compound & symmetry & case & method & remark & result \\
\hline
hydrogen interstitial (H_i) in amorphous Ga-Zn oxide with Ga:Zn = 5:1 & - & 174-atom supercell, sample 8 & HSE06 (relaxed in HSE06) & a learned potential made the glass; not checked against measurements; the RPA puts such levels lower in energy & E$_{CBM}$ − ε(+1/-1) for the lowest-energy site at each q (hydride only at q = -1) -0.23 eV; E$_{c}$ − E(+1/-1), lowest-energy site for each charge state -0.14 eV \\
amorphous HfO$_{2}$ with 6.7 OH/nm² & - & tetrakis(dimethylamido)hafnium adsorbed on a full inhibitor layer of methoxytrimethylsilane (bound by SiMe3(OMe) + H* → SiC3H9* + CH4O; 2.5 per nm²), less one molecule per cell,, surface cell area 1.19 nm² & transition-state theory on ωB97M-V//r2SCAN+rVV10 & not checked against measurements; one patch of a glass that a learned potential made; with estimated vibrations & k$_{B}$ T² d ln k$_{des}$/dT for molecular desorption at 250 °C 1.01 eV; log10[k$_{des}$,mol (s⁻¹)] at 150 °C 7.0; log10[k$_{des}$,mol (s⁻¹)] at 250 °C 9.3; log10[k$_{des}$,mol (s⁻¹)] at 350 °C 10.9 \\
amorphous indium gallium oxide (3:1 In:Ga) with one O replaced by N & - & on a fourfold-coordinated O site with Ga (1.89, 1.98 Å) and In (2.15, 2.45 Å) neighbors in the defect-free host & HISS & a learned potential made the glass; not checked against measurements, and a related check on crystals missed; a single hole may be bound too weakly; one site in one model & U_eff -0.66 eV \\
bare Ru(0001) surface & - & MoCl5 adsorbed on a full inhibitor layer of (dimethylamino)trimethylsilane (bound by SiMe3(NMe2) → SiC5H14N* + ½ H2; 1.9 per nm²), less one molecule per cell,, at a gas pressure of 10 Pa, in a 1.57 nm² simulation cell & transition-state theory on rev-vdW-DF2//r2SCAN+rVV10 & not checked against measurements; with estimated vibrations & log10 of the equilibrium fractional coverage by the intact molecule at 400 °C, ignoring reactions 0.0 \\
substitutional C on the N site at the 180° domain wall lying in the (10$\bar{1}$0) plane of wurtzite AlN & - & zigzag IDB*, -2% biaxial strain perpendicular to c, q = -1, 92 Å² of wall per defect, moving wall constrained to stay flat & LDA on r2SCAN+rVV10 geometries & not checked against measurements & total barrier to moving the same area of domain wall with no defect present 3.702 eV \\
perovskite CdHfO3 & - & stress-free, space group R3c, pseudocubic axes a ≤ b ≤ c, single domain at 0 K and fixed strain & r2SCAN+rVV10 with PBEsol's Born charges and ε∞ & not checked against measurements & ε$_{r}$ along c between E = −1 and +1 MV/cm 24.3; P(1 MV/cm) − P(0) along c in the stiffer sense 2.03 μC/cm2; stored energy density at 1 MV/cm along c (stiffer field polarity) 0.97 J/cm³; P$_{ind}$ (1 MV/cm, c axis, softer polarity) 2.10 μC/cm2; electrostatic energy density stored under a field of 1 MV/cm applied in the softer sense of the c axis 1.08 J/cm³ \\
gas-phase dissociative ionization e⁻ + Sn(NMe2)3 → Sn(NMe2)2⁺ + NMe2 + 2 e⁻ & - & - & ωB97M-V//ωB97X-D3(BJ) & not checked against measurements & thermodynamic threshold (T = 0 K) 7.90 eV \\
α-cristobalite SiO$_{2}$(101) slab with single (Q3) silanols at a coverage of 4.9 nm⁻² & - & C atom (in a molecule with no bond to the surface; bonded to 3 H and C; one of 3 alike) of intact adsorbed tBuCOOH, at a coverage of 0.61/nm² & r2SCAN ΔSCF on r2SCAN+rVV10 geometries & not checked against measurements & core-level C 1s binding-energy shift (relative to C bonded to 3 H and C in gaseous tBuCOOH) -0.11 eV; initial-state part of the C 1s shift (relative to C bonded to 3 H and C in gaseous tBuCOOH) 0.38 eV; final-state (screening) part of the C 1s shift (relative to C bonded to 3 H and C in gaseous tBuCOOH) -0.49 eV \\
trisilylamine adsorbed on β-Si3N4(0001) with 6.0 F and 6.0 NH per nm² & - & coverage 0.67 per nm², intact & r2SCAN+rVV10 & - & adsorbate net charge from Bader analysis 0.05 e; shift in the local vacuum level above the surface upon adsorption -0.03 eV \\
Nb + F dissociation channel of the isolated NbF molecule & - & - & CCSD(T)//ωB97X-D3(BJ) & not checked against measurements & bond cleavage energy at 0 K 5.90 eV \\
Co at the Σ5 (210)[001] symmetric tilt grain boundary in bcc Nb & - & one solute atom per 0.98 nm² & DFT (PBEsol) & the same calculation in r2SCAN missed its lab check; the two sides sheared, so it depends on the coverage & segregation energy at the preferred site with respect to the substitutional position in bulk Nb (negative = exothermic) -0.72 eV \\
Cl-terminated Si(100)-(2×1), one Cl per dimer atom, after substituting F for 3.4 Cl per nm² & - & removal of one surface atom as SiF4(g), 1.18 nm² supercell & RPBE//r2SCAN+rVV10 & not checked against measurements; an upper bound & minimum removal energy over the sites sampled, any ligands coming from the surface 4.09 eV \\
LaAuBi$_{2}$ & P4/nmm, tetragonal & r2SCAN-relaxed structure & PBEsol + Boltzmann transport with a constant mean free path & the same calculation in r2SCAN missed its lab check; without dispersion, so weakly bound layers or chains may lie too far apart; may not be converged; so anisotropic that a polycrystal's value can lie far from the mean & Hall carrier density at 295 K from the absolute value of the average Hall coefficient 6.97 ×10²² cm⁻³; μ$_{H}$/λ at 295 K (mean free path λ in nm) 0.413 cm2/V·s \\
5-atom rhenium nucleus on the graphene surface & - & energetically best arrangement flat on the substrate & r2SCAN+rVV10 & - & shortest Re-Re distance in the cluster 2.25 Å; d$_{min}$(C_surf) 2.16 Å; sum of the Bader charges of the cluster atoms 1.40 e; Hirshfeld-partitioned net spin moment on the supported cluster 1.0 μ_B; energy to detach the cluster from the support with its shape held frozen (positive if bound) 2.69 eV \\
gas-phase reaction GaCl2(NiPr2) → GaHCl2 + iPrN=CMe2 & - & - & ωB97M-V//PBE0-D3(BJ) & not checked against measurements & ΔH‡ (298 K), one step 145.8 kJ/mol; G$_{TS}$ − G$_{reactants}$ at 298 K and 1 bar, single step 148 kJ/mol; G$_{TS}$ − G$_{reactants}$ at 500 K and 1 bar, single step 148 kJ/mol; G$_{TS}$ − G$_{reactants}$ at 700 K and 1 bar, single step 148 kJ/mol \\
a-InGaZnO$_{4}$ cooled at a rate of 3 × 10¹² K/s & - & O atom (bonded to 2 Ga and 1 Zn; 3.36 Å from the defect) at interstitial H (charge -1; as H on metal; nearest metals Zn at 1.8 Å, In at 2.0 Å, Zn at 2.1 Å, Ga at 3.1 Å and Ga at 3.4 Å) & HSE06 on r2SCAN geometries & such values missed their lab check; a learned potential made the glass; usually not the lowest form at this charge; includes a lasting rearrangement of the glass & NQCC C_Q for ¹⁷O 4.87 MHz \\